When the (10-11) face of Ir3Mg2Si (space group No. 166) is calculated with r²SCAN, the γ_surf is 1.8 J m⁻².

When Gd3N2S (space group No. 164) is calculated with r²SCAN (remark: the magnetic order is undecided), the magnetic moment per atom is 1.2 μB/atom.